formula & symmetry & case & theory & result & measured \\
\hline
rhombohedral Ga4Au3AgO8 & No. 166 & - & r2SCAN meta-GGA & volume 12 Å³/atom & - \\
cubic AlCo3 & No. 225 & Cu on the Co site (Cu_Co) (next to 4 Al and 4 Co), 1-in-24 replacement & r2SCAN+rVV10 & substitution energy 0.5 eV & - \\
trigonal HfZnN2 & No. 156 & P on the N site (P_N) (6-fold site), 1-in-18 replacement & mTASK & calculated widest gap near the Fermi level 2.728 eV; calculated gap between filled and empty levels 2.728 eV & - \\
Zr6BiSb & Pm-3 & neutral Sb vacancy, 32-atom cell & GGA-PBEsol & density of states within about 0.4 eV of the Fermi level 1.323 states/eV per atom & - \\
Pd5Mo & - & thin (10-10)-oriented layer, approximately 8 Å in thickness, {11-20}-oriented in the parent hexagonal frame, nickel in place of the outermost palladium & WC & density of states within about 0.2 eV of the Fermi level 1.338 states/eV per atom; spin polarisation near the Fermi level -7.05 %; largest spin moment on one atom 0.184 μB & - \\
tetragonal Ga3PtLa & No. 107 & (100) surface, thickness t = 8.7 Å & r2SCAN meta-GGA & calculated band gap 0.0 eV & - \\
tetragonal ordered Mg0.5Zn0.5O & No. 115 & - & GGA-PBEsol & calculated band gap 1.6 eV & Mg0.5Zn0.5O (alloy): band gap 4.5 eV (film, metastable solid solution) \\
tetragonal Ti5Zr2N7 & No. 139 & W on the Ti site (W_Ti) (site 3 of 3), 20% W doping & HISS & density of states within about 0.4 eV of the Fermi level 0.344 states/eV per atom & - \\
cubic Ru6TiHfC & No. 216 & - & TPSS & density of states within about 0.4 eV of the Fermi level 0.978 states/eV per atom & - \\
Ti3Si5C8 & P3m1 & P substituting for C (site 2 of 8), 12.5% P & HSE06 hybrid DFT & calculated gap between filled and empty levels 0.000 eV & - \\
monoclinic Hf2Y4AsP5 & No. 12 & - & r2SCAN meta-GGA & volume 21 Å³/atom & - \\
tetragonal TcRb2CsO4 & No. 121 & - & SG4 & bulk modulus 27 GPa & - \\